First-principles data

r²SCAN run on tetragonal Fe₄ScP₂ (P4₂/mnm) finished: density ρ = 6.01 g/cm^3, energy above the convex hull of competing phases = 18 meV/atom, cohesive energy per atom = 4.82 eV atom⁻¹, density of states at the Fermi level = 0.62 per eV per atom
r²SCAN run on NiPd11Zn4 (P-42m) finished: density ρ = 10.81 g/cm^3, energy above the convex hull of competing phases = 59 meV/atom, cohesive energy per atom = 3.78 eV atom⁻¹, density of states at the Fermi level = 0.54 per eV per atom
r²SCAN run on tetragonal Ta₄AsS (P4mm) finished: density ρ = 13.12 g/cm^3, energy above the convex hull of competing phases = 65 meV/atom, cohesive energy per atom = 6.83 eV atom⁻¹, density of states at the Fermi level = 0.40 per eV per atom
r2SCANh run on Ni7FeO8 (Fm-3m) finished: density ρ = 6.76 g/cm^3, energy above the convex hull of competing phases = 31 meV/atom
r2SCAN+U+rVV10 run on triclinic Cu₁₁O₁₂ (P1̄) finished: density ρ = 6.11 g/cm^3, energy above the convex hull of competing phases = 50 meV/atom, density of states at the Fermi level = 0.10 per eV per atom
r²SCAN run on GeWO4 (P213) finished: density ρ = 5.49 g/cm^3, cohesive energy per atom = 5.76 eV atom⁻¹
r²SCAN run on monoclinic ScMg₂CaSrLiN₄ (P2₁/m) finished: density ρ = 3.41 g/cm^3, energy above the convex hull of competing phases = 40 meV/atom, cohesive energy per atom = 4.27 eV atom⁻¹
r²SCAN run on Ti2V3Tc4 (P-3m1) finished: density ρ = 8.39 g/cm^3, energy above the convex hull of competing phases = 9 meV/atom, cohesive energy per atom = 5.87 eV atom⁻¹, density of states at the Fermi level = 0.44 per eV per atom
r2SCAN+rVV10 run on BaLa2ZnTeSe4 (I4/mcm) finished: density ρ = 6.03 g/cm^3, energy above the convex hull of competing phases = 48 meV/atom, cohesive energy per atom = 4.78 eV atom⁻¹
r2SCAN+rVV10 run on hexagonal Nb₄ScSe₈ (P6₃/mmc) finished: density ρ = 6.21 g/cm^3, energy above the convex hull of competing phases = -13 meV/atom, cohesive energy per atom = 5.33 eV atom⁻¹, density of states at the Fermi level = 0.33 per eV per atom
r2SCAN+rVV10 run on LiMg2Hg2AlS6 (P1) finished: density ρ = 4.17 g/cm^3, cohesive energy per atom = 3.49 eV atom⁻¹
r²SCAN run on Cu2NiGe (P4/mmm) finished: density ρ = 9.06 g/cm^3, cohesive energy per atom = 4.13 eV atom⁻¹, density of states at the Fermi level = 0.445 per eV per atom
r²SCAN run on monoclinic CuHo₈Li₇O₁₆ (Pm) finished: density ρ = 7.15 g/cm^3
optB86b-vdW run on monoclinic ScIn₄O₆HCl₄ (P2₁/m) finished: density ρ = 4.38 g/cm^3, energy above the convex hull of competing phases = 40 meV/atom
r²SCAN run on monoclinic MgPH (C2) finished: density ρ = 1.80 g/cm^3, energy above the convex hull of competing phases = 27 meV/atom, cohesive energy per atom = 2.93 eV atom⁻¹
r2SCAN+rVV10 run on CdIn30TcSe40S8 (P1) finished: density ρ = 5.87 g/cm^3
r2SCAN+U+rVV10 run on rhombohedral Cr₁₁O₁₅Cl₃ (R3̄) finished: density ρ = 4.83 g/cm^3, energy above the convex hull of competing phases = 78 meV/atom
r²SCAN run on monoclinic Al₃₉AsP₄₀ (Cm) finished: density ρ = 2.38 g/cm^3, energy above the convex hull of competing phases = 31 meV/atom, cohesive energy per atom = 4.18 eV atom⁻¹
r²SCAN run on cubic Pa₂Eu₂O₇ (Fd3̄m) finished: density ρ = 8.39 g/cm^3, energy above the convex hull of competing phases = 52 meV/atom, cohesive energy per atom = 7.04 eV atom⁻¹, density of states at the Fermi level = 0.75 per eV per atom
r2SCAN+rVV10 run on tetragonal In₆AuCs₂ (I4/mmm) finished: density ρ = 6.52 g/cm^3, energy above the convex hull of competing phases = 54 meV/atom, cohesive energy per atom = 2.60 eV atom⁻¹, density of states at the Fermi level = 0.52 per eV per atom
r²SCAN run on cubic PtRhP (F4̄3m) finished: density ρ = 12.45 g/cm^3, energy above the convex hull of competing phases = 72 meV/atom, cohesive energy per atom = 5.43 eV atom⁻¹, density of states at the Fermi level = 0.70 per eV per atom
r2SCAN+rVV10 run on tetragonal Pd₂MgLa₂ (P4/mbm) finished: density ρ = 6.93 g/cm^3, energy above the convex hull of competing phases = -3 meV/atom, cohesive energy per atom = 4.55 eV atom⁻¹, density of states at the Fermi level = 0.64 per eV per atom
r²SCAN run on Cs2Ru8Ir4Al7Ge3Si2 (I4/mmm) finished: density ρ = 7.99 g/cm^3, energy above the convex hull of competing phases = 84 meV/atom, cohesive energy per atom = 5.49 eV atom⁻¹, density of states at the Fermi level = 0.52 per eV per atom
r²SCAN run on hexagonal tantalum dioxide fluoride (P6/mmm) finished: density ρ = 6.21 g/cm^3, energy above the convex hull of competing phases = 49 meV/atom, cohesive energy per atom = 6.86 eV atom⁻¹